DFT results

bilayer of MoSSe (S-Mo-Se from the bottom) on MoSSe (Se-Mo-S from the bottom) midway between AbA BcB and AbA CaC stacking, at +4% biaxial strain, sites lettered from the bottom, anions in capitals | rev-vdW-DF2 (remark: not checked against measurements; sensitive to the choice of valence shells) | total energy relative to the AbA BcB configuration: 19.93 meV per unit cell | interlayer spacing d (between the facing atomic planes): 3.037 angstrom
a bilayer of H-MoSTe (S-Mo-Te from the bottom) midway between AbA BcB and AbA CaC stacking, sites lettered from the bottom, anions in capitals | r2SCAN+rVV10 (remark: not checked against measurements; rough, as the gap is nearly or fully closed) | total energy relative to the AbA BcB configuration: 22.87 meV per unit cell | interlayer spacing d (between the facing atomic planes): 3.420 angstrom | ΔV (top vacuum − bottom vacuum): 2601.7 mV